Simulation summary

(010) NiCoZr2 surface (P21/m), 8.0 Å film | SevenNet-0 (machine-learned potential) | surface energy γ 1.69 J m⁻²
cubic gallium(III) nitride, Mn-on-Ga substitution, 1 in 16 | r2SCAN+rVV10 | energy of substitution 1.48 eV